LiC₄PN₄F₂ in Pbcm, #57 | r2SCAN meta-GGA | formation enthalpy -0.35 eV/atom
SrN2I2 in C2/m | r²SCAN+rVV10 | per-atom electron population of the occupied N(2p) states 3.0 | occupied N 2p band center relative to the valence band maximum -4.75 eV | per-atom electron population of the occupied I(5p) states 5.7 | occupied I 5p band center relative to the valence band maximum -0.75 eV